Compound, Method, Remark, Result
orthorhombic SiSe2(100)/orthorhombic InSbS3(001) interface, r2SCAN+rVV10, -, work of separation 0.163 J/m²; shortest distance across 3.34 Å; interface dipole -0.218 eV
cubic BAs(110)/cubic CdSe(110) interface, r2SCAN+rVV10, -, work of separation 0.759 J/m²; shortest distance across 2.08 Å; interface dipole 0.500 eV
"α-SrTa2O6(100)/tetragonal ZnGeAs2(110) interface, lattice match 2", r2SCAN+rVV10, -, work of separation 0.840 J/m²; shortest distance across 1.95 Å; interface dipole -1.70 eV
rhombohedral Ti8C5(0001)/hexagonal Ti2AlC(0001) interface, r2SCAN+rVV10, -, work of separation 5.79 J/m²; shortest distance across 2.14 Å; contact potential 0.139 eV
NiAl(110) deposited on Hf-terminated SrHfO3(101), r2SCAN+rVV10, this method failed a lab check: a work of adhesion's change between two substrates, work of separation 1.53 J/m²; work of adhesion (at most twice the metal's surface energy) 1.53 J/m²; contact angle 103 degrees
fcc Al(111)/monoclinic Ca3V2O8(201) interface, r2SCAN+rVV10, this method failed a lab check: work of separation, work of separation 0.870 J/m²
"bcc Na(110)/monoclinic NbAs2(20-1) interface, lattice match 2", r2SCAN+rVV10, -, work of separation 1.46 J/m²; shortest distance across 2.82 Å; contact potential -2.17 eV
rutile IrO2(100)/TiO2(101) [I41/amd] interface, r2SCAN+rVV10, this method failed a lab check: work of separation, work of separation 1.11 J/m²